Computed values

We ran SCAN+rVV10 on a (010) slab of TlCuTiTe3 (thallium copper titanium telluride) in P21/m (3.9-Å-thick slab) (remark: doubtful: it includes the strain energy of another functional's geometry) and found that its surface energy is 0.3 J/m2.